DFT results

CH2CHCCHCHCHC on Rh(111)
functional: r2SCAN+rVV10//rev-vdW-DF2
remark: the same calculation in rev-vdW-DF2 missed its lab check; the slab's lower magnetic state isn't used
ΔE_form (ref. CH4(g) and H2(g)): 6.36 eV

Mo(CH3C(CH2)(CH3)N)((CH3)3CN)Cl2 adsorbed on Mo(110) precovered with 6.8 N per nm², surface cell area 1.75 nm²
functional: rev-vdW-DF2
remark: this method missed its lab check on clean surfaces; the surface itself rearranges; the layer rearranges into a higher form than its reference, and a lower one may exist
formation energy with Mo(s), CH4(g), NH3(g), HCl(g) and H2(g) as reference species: 2.27 eV
coverage-induced change in adsorption energy from the clean surface (positive if weaker): 2.52 eV

SiF2I/TiSi2(021) adsorption system (C49 phase, Si outermost layer, axes ordered a < c < b)
functional: optB88-vdW//rev-vdW-DF2
remark: the same calculation in rev-vdW-DF2 missed its lab check; a pose with a barely broken bond is lower; some starts fell apart, so it may be short-lived
E_f (vs. HF(g), SiH4(g), HI(g), H2(g)): -4.12 eV

one added water molecule (whole or as two hydroxyls) in amorphous In-Zn oxide (In:Zn = 5:1), at a site beside a void where it rests at charge 0 as two hydroxyls, with O bonded to In at 2.12 Å, In at 2.12 Å, In at 2.19 Å, and O bonded to Zn at 2.13 Å, Zn at 2.15 Å, In at 2.16 Å, Fermi level at the conduction band minimum, against water vapour
functional: DFT-r2SCAN
remark: a learned potential made the glass; not checked against measurements, and a related check on crystals missed; without dispersion; one site in one model
E^f (q = 0): -1.77 eV

CH3C(N)NCH2 on Cu(111)
functional: rev-vdW-DF2
remark: this method missed its lab check
E_f [CH4(g)/NH3(g)/H2(g) reference]: 4.55 eV

an O vacancy near the interface of HfO2/SiO2 on Si(001), 1.6 Å into the amorphous HfO2 from interface 2, the first interface of SiO2 with HfO2, at a site bonded to 3 Hf, Fermi level at the VBM of Si, against O2 molecules
functional: DFT-HSE06
remark: one site in one model; the defect moves or rebonds away from this site; a lower structure may be missing; not checked against measurements
defect formation energy E_f for q = +2: 2.54 eV

SiF2N(CH3)2 adsorbed on Co/Si-terminated CoSi(100)
functional: rev-vdW-DF2
remark: this method missed its lab check
formation energy relative to CH4(g), NH3(g), SiH4(g), HF(g) and H2(g): -3.07 eV

atomic H adsorbed on Ru/Si-terminated CsCl-type RuSi(110)
functional: r2SCAN+rVV10//rev-vdW-DF2
remark: the same calculation in rev-vdW-DF2 missed its lab check
formation energy with H2(g) as the reference state: -0.28 eV

CH3C(C)CO on Ru(0001)
functional: optB88-vdW//rev-vdW-DF2
remark: the same calculation in rev-vdW-DF2 missed its lab check
E_f [CH4(g)/H2O(g)/H2(g) reference]: 3.48 eV

an O vacancy near the interface of SiO2 on Si(110), 3.5 Å into the amorphous SiO2 from interface 1, at a site bonded to 2 Si, Fermi level at the VBM of Si, against O2 molecules
functional: HISS
remark: one site in one model; not converged with the cell's size; not checked against measurements
defect formation energy E_f for q = +2: 8.12 eV

atomic Rh adsorbed on Al/Rh-terminated RhAl(110)
functional: RPBE//rev-vdW-DF2
remark: the same calculation in rev-vdW-DF2 missed its lab check
formation energy referenced to solid Rh: 0.76 eV

AlH(Me-amd) adsorbed on Ni(111), Me-amd: N,N'-dimethylacetamidinate
functional: optB88-vdW//rev-vdW-DF2
remark: the same calculation in rev-vdW-DF2 missed its lab check; some starts fell apart, so it may be short-lived
formation energy referenced to solid Al and gas-phase CH4, NH3 and H2: 1.61 eV